Computed values

compound	space group	system	functional	remark	electron work function [eV]
Y3Ag2Si4	C2/m	(010) surface, 6.3 Å film	HSE12s+SOC	-	3.81
Sc4IrCu2Al	R-3m	(10-10) surface, 6.6 Å film	r²SCAN+SOC	-	3.51
F2ORe	No. 12	freestanding sheet, 1L	HSE	-	7.34
HfSnZr	No. 189	(10-10) surface plane, 6.7 Å thick layer	r²SCAN	-	3.93
Au5Pt	No. 65	(010) surface plane, 17.9 Å thick layer	GGA-PBEsol	doubtful: the k-mesh, or the interpolation on it, may be too coarse	5.25
RuZr5	No. 123	(110) surface plane, 6.9 Å thick layer	GGA-PBEsol	-	3.91
Ag2CuMg	No. 225	(110) surface plane, 6.7 Å thick layer	HSE12s	doubtful: the k-mesh, or the interpolation on it, may be too coarse	4.08
CeLi3Sb2	No. 164	(10-10) surface plane, 3.9 Å thick layer	GGA-PBEsol	-	3.21